With ωB97X-D3(BJ), we obtain for the transition state of the gas-phase ligand exchange InH(CH3)2 + SiH4 → InH2(CH3) + SiH3CH3 (singlet path) a Si-C distance (forming bond) of 2.23 Å and a Si-C Mayer bond order (forming bond) of 0.63.
With ωB97X-D3(BJ), we obtain for the transition state of the gas-phase reaction Ru(EtCp)(dmpd) + Si(NH2)4 → Ru(dmpd)(NH2) + Si(NH2)3(cyclo[C(CH2CH3)CHCHCHCH]) (singlet path, step 1 of 2; second reactant: a molecular model of an amino group; surface modeled: silicon nitride; dmpd: 2,4-dimethylpentadienyl) (remark: another of the model's groups binds in the highest saddle, which may lie too low) a Si-C distance (bond that the reaction forms) of 2.07 Å and a Si-C Mayer bond order (bond that the reaction forms) of 0.77.
With B3LYP-D4/C-PCM, we obtain for the third transition state in the aqueous cleavage of the Si-C bond of SiF3-CH2OH (a cluster model of a low-k film, as made or after a plasma) by F⁻ (3 further explicit waters, etchant at 1 mol/L, associative path; at this point: Si-C breaks and H transfer) a Si-C distance (bond to the leaving group) of 2.248 Å and a magnitude of the imaginary frequency of 1505 cm-1.